Simulation summary

According to LAK with a full core hole on r2SCAN geometries, an O atom (neighbours Ga at 1.84 Å (which has 4 O), Ga at 1.85 Å (5 O), Zn at 2.04 Å (4 O)) in amorphous InGaZnO4 (cooled at 3 K/ps) (defect-free, quenched sample 4, 1 eV broadening, energy scale calibrated to ZnO's measured peak) (remark: not checked against measurements; a learned potential made the glass) has an O K-edge absorption cross section at the 1st of 2 peaks of 1.39 Mb and an absolute height of the 2nd of 2 peaks in the oxygen K-edge absorption spectrum of 1.18 Mb.

According to r2SCAN+rVV10, the reaction O-H* + Si(nPr)(OMe)3 → O-Si(nPr)(OMe)2* + MeOH (Si(nPr)(OMe)3 = trimethoxy(propyl)silane) on amorphous SiO2 with 4.1 OH per nm² (1.45 nm² cell) (remark: one patch of a glass that a learned potential made; the slab has a lower form) has a newly formed Si-O bond length in the product of 1.63 Å.